Calculated properties

| Crystal | Case | Theory | Remark | d$_{min}$(Si–N) [Å] | Maximum Si–N bond length [Å] | r(Si_surf–F_ads) [Å] |
|---|---|---|---|---|---|---|
| bare (0001) face of beta-Si$_{3}$N$_{4}$ | surface Si atom (bonded to 3 N, and to F of the adsorbate; 0.3 Å below the adsorbate-free surface's top heavy atom; one of 3 alike) beside the adsorbed product of the step WF5* → WF4* + F* (earlier: WF6 dissociates at its bond to F), at a coverage of 0.67/nm² | r2SCAN+rVV10 | the surface is metastable, as it has a lower form; the product may have lower forms | 1.72 | 1.77 | 1.58 |